DFT results

With DFT (r2SCAN), we obtain for As32BiCd15CuGe15 [#81] an incompressibility of 61 GPa.
Calculations on B12Ca3Si4 [#65] with DFT (r2SCAN) yield an incompressibility of 116 GPa.
With r2SCAN+rVV10, we obtain for AlAs8Na9Ti3 [#1] an incompressibility of 31 GPa.
With DFT (r2SCAN), we obtain for Pt2Zn [#10] an incompressibility of 220 GPa.
Calculations on Be2IP [#122] with DFT (r2SCAN) yield an incompressibility of 54 GPa.
Calculations on As4Li3O12 [#2] with r2SCAN+rVV10 yield an incompressibility of 108 GPa.
Calculations on β-indium(III) iodate with DFT (r2SCAN) yield an incompressibility of 33 GPa.
With DFT (r2SCAN), we obtain for C5Hf2Lu4 [#12] an incompressibility of 129 GPa.
With DFT (r2SCAN), we obtain for FeTiN2 [R-3m] an incompressibility of 259 GPa.
Calculations on Ca2Sn5Te8 [P4/mmm] with DFT (r2SCAN) yield an incompressibility of 40 GPa.
Calculations on IrTi [#63] with DFT (r2SCAN) yield an incompressibility of 228 GPa.
With r2SCAN+rVV10, we obtain for pyrochlore yttrium zirconate an incompressibility of 181 GPa.
With DFT (r2SCAN), we obtain for Cu33Y4 [#164] an incompressibility of 133 GPa.
Calculations on GeIrMgRhRuSi [#62] with DFT (r2SCAN) yield an incompressibility of 105 GPa.
Calculations on Hf3N4ScTe2 [#164] with DFT (PBEsol) yield an incompressibility of 130 GPa.
Calculations on Bi2O6Zn [#136] with DFT (r2SCAN) yield an incompressibility of 148 GPa.